Calculated properties

Calculations on CdGeO₃ (cadmium metagermanate) in No. 167 (-2% biaxial strain in the (0001) plane) with PBEsol yield a lowest zone-center optical phonon frequency (negative if imaginary) of 41.92 cm-1, a ⟨ε∞⟩ of 4.984 and a zero-frequency electronic refractive index (directional average) of 2.233.

Calculations on Bi5SbSe2Te7 in P3m1 (+1% biaxial strain in the (0001) plane, other dimensions held) with r2SCAN+D3(BJ) yield a strain energy of 1.896 meV/atom and a ⟨σ∥⟩ (tension positive) of 0.902 GPa.

Calculations on AlB₅N₆ in No. 189 (at 1 GPa) with GFN1-xTB (tight binding) yield an atomic volume of 9.6 Å³/atom.

Calculations on Al₂NP in No. 160 (-0.75% biaxial strain in the (0001) plane) with LAK yield a theoretical VBM–CBM gap of 0.17 eV.

With LDA, we obtain for Zr₄Mo₂ON in No. 164 (remark: doubtful: it includes the strain energy of another functional's geometry) a formation energy from the elements of -1.05 eV atom⁻¹.

Calculations on LiInTe₂ (lithium indium ditelluride) in No. 156 with PBE (remark: doubtful) yield a shear modulus (VRH average) of 8.63 GPa, an E_Hill of 22.99 GPa, a single-crystal elastic constant C11 of 41.08 GPa, a single-crystal elastic constant C12 of 24.99 GPa, a single-crystal elastic constant C13 of 11.25 GPa and a single-crystal elastic constant C33 of 33.91 GPa.

With PBE, we obtain for Ba₂AuGaCl₈ in No. 99 (remark: doubtful) a DOS within ~0.4 eV of EF of 0.127 states/eV per atom.

Calculations on ZrTi4N5 in I4/m (+1% biaxial strain in the (001) plane) with r2SCAN yield a DOS within ~0.2 eV of EF of 0.430 states/eV per atom, a strain energy of 3.786 meV/atom and a ⟨σ∥⟩ (tension positive) of 6.069 GPa.